Simulation summary

La4NiCo3O12 in P-1 was studied in r²SCAN+U, where its B/G ratio equals 2.22, its longitudinal sound velocity v<sub>L</sub> equals 6.12 km/s, its transverse sound velocity equals 3.25 km/s, its mean sound velocity v<sub>m</sub> equals 3.63 km/s, its Debye temperature (Θ<sub>D</sub>) equals 479 K and its minimum lattice contribution to the thermal conductivity equals 1.4 W/m-K.
melilite-type Y<sub>2</sub>Be<sub>2</sub>GeO<sub>7</sub> was studied in r2SCAN, where its B/G ratio equals 1.87, its longitudinal sound velocity v<sub>L</sub> equals 7.65 km/s, its transverse sound velocity equals 4.27 km/s, its mean sound velocity v<sub>m</sub> equals 4.76 km/s, its Debye temperature (Θ<sub>D</sub>) equals 639 K and its minimum lattice contribution to the thermal conductivity equals 1.8 W/m-K.
Zr<sub>3</sub>NbAl<sub>12</sub> in No. 99 was studied in r2SCAN (remark: metallic, and in good metals electrons carry most of the heat), where its B/G ratio equals 1.25, its longitudinal sound velocity v<sub>L</sub> equals 7.49 km/s, its transverse sound velocity equals 4.66 km/s, its mean sound velocity v<sub>m</sub> equals 5.14 km/s, its Debye temperature (Θ<sub>D</sub>) equals 597 K and its minimum lattice contribution to the thermal conductivity equals 1.4 W/m-K.
Within r2SCAN, K3Cu2HP4O14 in P-1 is found to have a B/G ratio of 1.73, a longitudinal sound velocity v<sub>L</sub> of 5.08 km/s, a transverse sound velocity of 2.90 km/s, a mean sound velocity v<sub>m</sub> of 3.23 km/s, a Debye temperature (Θ<sub>D</sub>) of 404 K and a minimum lattice contribution to the thermal conductivity of 1.1 W/m-K.